DFT results

diamond-cubic Ge (space group Fd-3m), B on Ge's site next to S on Ge's site, at the measured lattice, charge +1, C3v symmetry
functional: r2SCAN
average distance between the defect B and its 3 neighbouring Ge atoms in a supercell of 64 lattice sites sampled at a single k-point: 2.085 Å
average distance between the defect S and its 3 neighbouring Ge atoms in a supercell of 64 lattice sites sampled at a single k-point: 2.426 Å
net integrated spin magnetization: 0 μB